Simulation summary

crystal  space group  case  functional  surface energy [J/m2]
Ga2PAs  P3m1, No. 156  (11-20)-oriented surface, 7.8 Å film  DFT-PBEsol  0.66